## monoclinic HfO2 in P21/c, interstitial Ag, net spin 1 μB at charge 0 and 0 μB at charge -1
hybrid DFT (HSE06) results
remark: one charge is never the lowest (negative U); one vibration describes it poorly; the host also self-traps holes; such values missed their lab check
spectral width of the emission at T = 0 K (h⁺ capture, initial q = -1): 0.47 eV

## wurtzite GaN in P63mc, Au on Ga's site, net spin 1 μB at charge -1 and 0 μB at charge -2
HISS results
remark: such values missed their lab check
emission bandwidth at 0 K for electron capture by a center of charge -1: 0.36 eV
spectral width of the emission at T = 0 K (h⁺ capture, initial q = -2): 0.37 eV

## 4H-SiC, interstitial W (W_i), spin-polarized, total moment 0 μB at charge state +4 and 1 μB at charge state +3
DFT (r2SCAN) results
remark: an unsure charge correction; one charge would lose its carrier to a band; such values missed their lab check
emission bandwidth at 0 K for electron capture by a center of charge +4: 0.36 eV

## A-type La2O3, Zr replacing La (Zr_La), total magnetic moment 0 μB for q = +1 and 1 μB for q = 0, metastable configuration at q = +1
hybrid DFT (HSE06) results
remark: the host also self-traps holes; such values missed their lab check
spectral width of the emission at T = 0 K (h⁺ capture, initial q = 0): 0.49 eV

## α-Al2O3 in R-3c, Br replacing O (Br_O), total magnetic moment 1 μB for q = +4 and 2 μB for q = +3, metastable configuration at q = +3
HISS results
remark: it has rearranged away from the named sites; one charge is never the lowest (negative U); the spin is unsure; an unsure charge correction; such values missed their lab check
emission bandwidth at 0 K for electron capture by a center of charge +4: 0.81 eV

## Si, C–As defect pair (C_Si–As_Si), spin-polarized, total moment 1 μB at charge state 0 and 0 μB at charge state -1
DD-r²SCAN results
remark: the pair isn't bound at some charges; such values missed their lab check
spectral width of the emission at T = 0 K (h⁺ capture, initial q = -1): 0.15 eV

## α-quartz SiO2 in P3221, Pt on Si's site, net spin 1 μB at charge +1 and 2 μB at charge 0
hybrid DFT (HSE06) results
remark: the spin is unsure; a lower electronic state was found; such values missed their lab check
emission bandwidth at 0 K for electron capture by a center of charge +1: 0.59 eV

## β-Si3N4, interstitial Rh (Rh_i), spin-polarized, total moment 2 μB at charge state +1 and 1 μB at charge state 0
DFT (r2SCAN) results
remark: such values missed their lab check
emission bandwidth at 0 K for electron capture by a center of charge +1: 0.43 eV
spectral width of the emission at T = 0 K (h⁺ capture, initial q = 0): 0.51 eV